* CaF2 in Fm-3m, O on F's site next to O on F's site: hybrid DFT (HSE06) pair binding energy (Fermi level in the middle of the gap, isolated defects minus complex) 0.54 eV, pair binding energy (Fermi level at the conduction band minimum, isolated defects minus complex) -0.67 eV, pair binding energy (neutral defects, isolated defects minus complex) 1.61 eV